Crystal	Symmetry	Case	Functional	Remark	Result
Al₉CoMoNb	P312	neutral point defect Nb_Al (site 1 of 4), calculated in a cell of 36 atoms	PBEsol	-	mean outward shift of the defect site's first shell of neighbours 0.026 Å; largest shift of a host atom 0.193 Å
Al₅Ba₃	P6₃/mmc	neutral point defect v_Ba (14-fold site), Al-rich case, periodic cell with 32 atoms	PBEsol+D3(BJ)	doubtful: it includes the strain energy of another functional's geometry	formation energy 2.3 eV
Sn₃Se₂S₂	P1̄	-	PBEsol	-	volume 26 Å³/atom
Ca3Sn	P63/m	(10-10) surface, 12.4 Å film	HSEsol	-	work function 2.6 eV
Zr3Ag5	-	(110) film, about 7 Å thick, with Zn for the outermost Ag	r2SCAN	-	work function 4.0 eV
MoW₂Te₆	P3m1	neutral point defect Mo_W (site 1 of 2), calculated in a cell of 36 atoms	GW (G₀W₀@r²SCAN)	-	theoretical widest gap near the Fermi level 1.248 eV; theoretical gap between filled and empty levels 1.248 eV
TlHF2	I4/mcm	(100) surface, 11.7 Å film	PET-MAD-S 1.6 (machine-learned potential)	-	surface energy 0.2 J/m2
Sn₂ScGe	Cmcm	-	PET-MAD-S 1.6 (machine-learned potential)	doubtful: the cell and its end members may not have kept one structure	energy of mixing from ScGe3 and ScSn3 in the P63/mmc structure -70.99 meV/atom
SnLa₂Se₅	Pbam	-	r2SCAN	-	density of states within about 0.4 eV of the Fermi level 0.132 states/eV per atom
FeB₂(101̄0)	P6₃/mmc	7.2 Å thin film	PBEsol	-	net magnetic moment 0.1 μB/atom
ordered Hf₀.₂₅Zr₀.₇₅S₀.₂₅Te₁.₇₅	P3m1	point defect Lu_Hf, 1 of 4 replaced	r²SCAN+D3(BJ)-ATM	-	density of states within about 0.4 eV of the Fermi level 0.194 states/eV per atom
ordered In₀.₅Al₀.₅P₀.₂₅Sb₀.₇₅	P4̄m2	neutral point defect Sb_P, calculated in a cell of 32 atoms	r2SCAN	-	theoretical widest gap near the Fermi level 0.870 eV; theoretical gap between filled and empty levels 0.870 eV